First-principles data

Pt₃Co/Ir(111) (ε = +2%) was studied in RPBE with the computational hydrogen electrode, where its ORR overpotential equals 0.891 V and its hydrogen overpotential equals 0.09 V.

the iridium (111) surface covered with palladium and topped with platinum was studied in RPBE with the computational hydrogen electrode, where its ORR overpotential equals 0.388 V.

Rh(111) covered with a layer of Cu₃Rh was studied in RPBE with the computational hydrogen electrode, where its ORR overpotential equals 1.30 V and its hydrogen overpotential equals 0.25 V.

Within RPBE with the computational hydrogen electrode, Pt/Ru(0001) is found to have an ORR overpotential of 0.403 V and a hydrogen overpotential of 0.06 V.